Q: What does PBE give for Hf₂Ru₃Si (hafnium ruthenium silicide) (P6₃/mmc)?
A: The crystallographic density Dx is 11.92 g/cm³, the formation energy ΔEcp relative to the most competing phases is 143 meV atom⁻¹, the cohesive energy of the solid is 6.89 eV/atom and the density of states at the Fermi energy is 0.67 per eV per atom.

Q: What does r2SCAN+rVV10 give for BaMgGe (barium magnesium germanide) (P4/nmm)?
A: The crystallographic density Dx is 4.58 g/cm³, the formation energy ΔEcp relative to the most competing phases is -117 meV atom⁻¹, the cohesive energy of the solid is 3.36 eV/atom and the density of states at the Fermi energy is 0.08 per eV per atom.
Experiment gives it a density of 4.54 g/cm³ (anti-PbFCl type, directly measured density).

Q: What does r2SCAN+rVV10 give for LaBiNb₂O₈ (lanthanum bismuth niobium oxide) (C2)?
A: The crystallographic density Dx is 6.91 g/cm³, the formation energy ΔEcp relative to the most competing phases is 57 meV atom⁻¹ and the cohesive energy of the solid is 6.45 eV/atom.

Q: What does r2SCAN+rVV10 give for Cs₂O₅Se₂ (C2/c)?
A: The crystallographic density Dx is 4.24 g/cm³, the formation energy ΔEcp relative to the most competing phases is 50 meV atom⁻¹ and the cohesive energy of the solid is 3.72 eV/atom.

Task: estimate the PBEsol result for the Zr-Pd compound ZrPd (Cmcm).
Answer: crystallographic density Dx 8.87 g/cm³ and density of states at the Fermi energy 0.70 per eV per atom

Task: estimate the r²SCAN result for SrMgH₄ (strontium magnesium hydride) (Cmc2₁).
Answer: crystallographic density Dx 2.59 g/cm³, formation energy ΔEcp relative to the most competing phases -6 meV atom⁻¹ and cohesive energy of the solid 2.63 eV/atom

Task: estimate the r²SCAN result for Ba7NiGe (P-6m2).
Answer: crystallographic density Dx 3.86 g/cm³, cohesive energy of the solid 2.70 eV/atom and density of states at the Fermi energy 0.707 per eV per atom

Task: estimate the r²SCAN result for LaThPd₂P₂ (lanthanum thorium palladium phosphide) (P3̄m1).
Answer: crystallographic density Dx 8.58 g/cm³, cohesive energy of the solid 5.52 eV/atom and density of states at the Fermi energy 0.563 per eV per atom